## a-In-Ga-O (cation ratio In:Ga = 1:5), O atom (bonded to 1 In and 3 Ga at 1.89 to 2.20 Å), defect-free quenched configuration #4
r²SCAN with semicore states results
remark: such values missed their lab check; a learned potential made the glass
¹⁷O quadrupole coupling constant (C_Q): 3.60 MHz

## a-In-Zn-O (cation ratio In:Zn = 2:1), O atom (bonded to 3 In and 1 Zn; 3.43 Å from the defect) at an O vacancy holding two H (charge +2; as one H on metal and a hydroxyl; the missing O was bonded to 3 In and 1 Zn; nearest metals In at 2.1 Å, In at 2.1 Å, In at 2.6 Å, Zn at 2.9 Å and In at 3.2 Å)
HSE06 on r²SCAN geometries results
remark: such values missed their lab check; a learned potential made the glass
¹⁷O quadrupole coupling constant (C_Q): 2.99 MHz

## am-Ga2O3, O atom (bonded to 3 Ga; 3.71 Å from the defect) at interstitial H (charge -1; as a hydroxyl; nearest metals Ga at 2.5 Å, Ga at 2.5 Å, Ga at 2.7 Å, Ga at 3.2 Å and Ga at 3.2 Å)
r2SCAN results
remark: such values missed their lab check; a learned potential made the glass; metals trap two of the electrons
¹⁷O quadrupole coupling constant (C_Q): 5.73 MHz
asymmetry parameter η of the electric field gradient tensor: 0.36

## amorphous In-Ga-Zn oxide (In:Ga:Zn = 1:3:6), O atom (bonded to 4 Zn at 1.89 to 2.05 Å), defect-free, quenched sample 7
r²SCAN with semicore states results
remark: such values missed their lab check; a learned potential made the glass
¹⁷O quadrupole coupling constant (C_Q): -1.93 MHz